Computed values

When adsorbed CCHCHCC on NiAl(110) (mixed Al/Ni termination, O precoverage 8.5 nm⁻²) (periodic surface cell of 0.94 square nanometres) is calculated with rev-vdW-DF2 (remark: the layer rearranges into a higher form than its reference, and a lower one may exist), the shortest bond from adsorbate C to surface Ni is 1.86 Å, the shortest bond from adsorbate C to surface Al is 2.12 Å, the longest C-C bond length within the adsorbate is 1.41 Å and the longest C-H bond length within the adsorbate is 1.10 Å.
We ran rev-vdW-DF2 on CHC(C)C* on Ni(111) and found that its shortest bond from adsorbate C to surface Ni is 1.83 Å, its longest C-C bond length within the adsorbate is 1.49 Å and its C-H bond length within the adsorbate is 1.10 Å.